| compound | symmetry | case | method | remark | result | measured |
|---|---|---|---|---|---|---|
| Y3Si4 | Cmcm, no. 63 | - | r2SCAN | - | volume 20.6 Å³/atom | - |
| PdMg2La(130) | Cmcm, no. 63 | - | r2SCAN | - | work function 3.37 eV | - |
| alpha-Ta3P | - | - | r2SCAN | - | density 14.68 g/cm³; cohesive energy 7.48 eV/atom; states at Fermi level 0.502 per eV per atom | density = 14.746 g/cm³ (X-ray) |
| Ti3InN2 | P63/mmc, no. 194 | - | r2SCAN | - | elongation of the equilibrium shape 1.19; flatness of the equilibrium shape 1; share of the equilibrium shape on its main form of face 40 %; mean surface energy of the equilibrium shape 1.696 J/m²; formation energy of a 5 nm particle -1.272 eV per atom; sphericity of the equilibrium shape 0.93 | - |
| AlZr3O | Pm-3m, no. 221 | - | r2SCAN+rVV10 | the magnetic order is undecided | magnetic moment 0.15 μB/atom | - |
| Nb2HfC3(130) | Immm, no. 71 | - | r2SCAN | - | work function 3.44 eV | - |
| Dy4Te3S3 | C2 | no spin | r2SCAN | - | formation energy -2.01 eV/atom | - |
| OsHf | Pm-3m, no. 221 | - | r2SCAN | - | density 17.93 g/cm³; cohesive energy 8.01 eV/atom; states at Fermi level 0.131 per eV per atom | - |
| CdSHCl | P63mc, no. 186 | - | HSE06 | - | calculated band gap 3.67 eV | - |
| AlMgON | R3m, no. 160 | - | HSE06 | - | calculated least direct gap 4.52 eV | - |
| β-NaFeO2-type magnesium tin nitride(120) | - | - | r2SCAN+rVV10 | - | surface energy 1.92 J/m2 | - |
| Al2Na7Sb5(110) | P21/m, no. 11 | - | r2SCAN+rVV10 | - | surface energy 0.53 J/m2 | - |
| UReB3 | P63/mmc | (10-12) surface | r2SCAN | - | surface energy 2.95 J/m2 | - |
| In7BSe20(001) | Cm, no. 8 | - | r2SCAN+rVV10 | - | surface energy 0.25 J/m2 | - |
| ordered Hg0.4Cd0.6Te0.2Se0.8 | Imm2, no. 44 | - | r2SCAN | - | electronic permittivity by r2SCAN 9.61 | - |
| ordered Sn0.5Ge0.5O2(110) | Cmmm, no. 65 | - | r2SCAN+rVV10 | - | surface energy 1.55 J/m2 | - |